Simulation summary

Calculations on NiSnO3 (space group Cmcm) with r2SCAN+U yield a highest magnetic moment on any atom of 1.68 μ_B, a magnetization of 0.00 T and an energy of the lowest non-ferromagnetic order relative to the ferromagnetic state of -59.3 meV per magnetic atom.
Calculations on CdHf2O5 (space group C2/c) with a learned potential, on a structure that the potential relaxed and DFT didn't yield a volume of the MLFF-optimized structure without DFT optimization of 11.53 Å^3/atom, a MLFF formation energy E_form of the MLFF-optimised structure without DFT re-optimisation of -3.157 eV atom⁻¹ and a machine-learned force field energy above the hull of competing phases (MLFF-optimised geometry, not optimised by DFT) of 100 meV atom⁻¹.
Calculations on orthorhombic Sc2 Se3 (space group Immm) with r2SCAN+rVV10 yield a net spin moment of 0.00 Bohr magnetons per atom.
With r2SCAN+U, we obtain for orthorhombic Mo1 Ni2 O5 (space group Ama2) a cell volume per atom of 11.6 Å^3/atom.
Calculations on tetragonal Bi1 Mn2 O3 Sc1 Sr1 (space group I4mm) with r2SCAN meta-GGA yield a net spin moment of 0.00 Bohr magnetons per atom.
With r2SCAN meta-GGA, we obtain for antiperovskite Sr3BiN a theoretical density of 5.64 g/cm³ and an energy above the lowest-energy combination of other phases of -165 meV atom⁻¹.
With HSE06 hybrid DFT, we obtain for trigonal Ag1 I1 O6 Ti1 (space group P312) a calculated E_gap of 1.49 eV.
Calculations on α-Se2Br2 with diffusion Monte Carlo on cohesion (with LDA's fixed nodes) yield a DMC cohesive energy of 1.96 eV atom⁻¹.
With r2SCAN meta-GGA, we obtain for the (01-12) surface of trigonal Fe4 In2 O9 (space group P-3c1) an E_surf of 1.20 J m-2.
With r2SCAN meta-GGA, we obtain for TiGeO4 (space group I41/a) a ΔHf of -2.46 eV atom⁻¹.
Calculations on rhombohedral O3 Sc1 W1 (space group R-3) with r2SCAN+U yield a calculated minimum direct energy gap of 3.17 eV.
With r2SCAN meta-GGA, we obtain for KGe2N3 (space group Cmc21) a theoretical density of 4.80 g/cm³, an energy above the lowest-energy combination of other phases of -69 meV atom⁻¹ and a cohesive energy per atom of 4.09 eV atom⁻¹.
Calculations on monoclinic Mo2 O5 (space group C2/c) with r2SCAN meta-GGA yield a ΔHf of -2.07 eV atom⁻¹.
With r2SCAN meta-GGA, we obtain for ZnPdScF7 (space group P21/c) a theoretical density of 4.88 g/cm³, an energy above the lowest-energy combination of other phases of 39 meV atom⁻¹ and a cohesive energy per atom of 4.44 eV atom⁻¹.
Calculations on orthorhombic O4 Pd1 W1 (space group Cmcm) (non-spin-polarized) with r2SCANh yield a calculated E_gap of 1.48 eV.
With r2SCAN meta-GGA, we obtain for tetragonal Ba1 Fe1 Ni1 P2 (space group I-4m2) a net spin moment of 0.00 Bohr magnetons per atom.
Calculations on L10 MnPd (space group P4/mmm) with r2SCAN meta-GGA yield a net spin moment of 0.00 Bohr magnetons per atom.
With r2SCAN+U, we obtain for Li7Mn20O40 (space group Cm) (element: Li) an average lithium binding energy of 4.30 eV, a V_avg for 100% Li extraction of 4.30 V, a volume change upon lithium uptake relative to the lithium-free structure of 5.2 % and an energy above the convex hull of competing phases for the host emptied of all lithium of 119 meV atom⁻¹.
With PET-OMat, harmonic, on a structure that the potential relaxed and DFT didn't, we obtain for orthorhombic Mn1 O5 Sc1 Ti1 (space group P212121) a minimum optical mode frequency at Γ from a machine-learning force field (MLFF, imaginary modes negative) of 65 cm⁻¹, a highest Γ-point phonon frequency without LO-TO splitting (machine-learning potential) of 758 cm⁻¹, a phonon ω_min over cell-doubling q (ML potential, < 0 if imaginary) of -13 cm⁻¹ and a highest phonon frequency from a machine-learned interatomic potential of 843 cm⁻¹.
With r2SCAN meta-GGA, we obtain for tetragonal Pd5 Te1 V1 (space group P4/mmm) a compression modulus of 142 GPa.
Calculations on rhombohedral Cu5 S4 Te1 (space group R-3m) with r2SCAN+rVV10 yield a cell volume per atom of 18.0 Å^3/atom.
With r2SCAN+U, we obtain for hexagonal Cu1 Hf1 O3 (space group P63cm) (remark: the magnetic order is undecided) a highest magnetic moment on any atom of 0.72 μ_B, a magnetization of 0.00 T and an energy of the lowest non-ferromagnetic order relative to the ferromagnetic state of 0.0 meV per magnetic atom.
Calculations on orthorhombic Co1 Rh2 (space group Immm) with r2SCAN meta-GGA yield a highest magnetic moment on any atom of 2.26 μ_B, a magnetization of 1.13 T, an absolute DOS spin polarization at EF of 11 % and an energy of the lowest non-ferromagnetic order relative to the ferromagnetic state of 16 meV per magnetic atom.
Calculations on orthorhombic Ba2 S5 Zn1 Zr1 (space group Cmc21) with r2SCAN meta-GGA yield a cell volume per atom of 25.2 Å^3/atom.
With r2SCAN+rVV10, we obtain for orthorhombic Ga2 S6 Si1 Zn1 (space group Fdd2) a ΔHf of -0.83 eV atom⁻¹.
With r2SCAN+rVV10, we obtain for HgCd2BeTe4 (space group I-42m) a cell volume per atom of 31.0 Å^3/atom.
Calculations on orthorhombic O6 Sn2 V1 (space group Pnnm) with r2SCAN+U+rVV10 yield a calculated E_gap of 1.39 eV.
With r2SCAN meta-GGA, we obtain for rhombohedral Ca1 O3 Sn1 (space group R3c) a net spin moment of 0.00 Bohr magnetons per atom.
Calculations on NiO (space group Fm-3m) with r2SCAN+U yield a ΔHf of -1.20 eV atom⁻¹. Experimentally, it has a formation enthalpy of -240 kJ/mol (rock salt).
Calculations on hexagonal Al1 In2 O4 (space group P63/mmc) with r2SCAN meta-GGA yield a ΔHf of -1.96 eV atom⁻¹.
Calculations on hexagonal B6 Mg1 V2 (space group P63/mmc) with DFT (PBEsol) yield a theoretical density of 4.38 g/cm³, an energy above the lowest-energy combination of other phases of 6 meV atom⁻¹ and an electronic DOS g(EF) of 0.11 per eV per atom.
With r2SCAN meta-GGA, we obtain for Ta2MnNi6Ga3 (space group I4/mmm) a compression modulus of 184 GPa.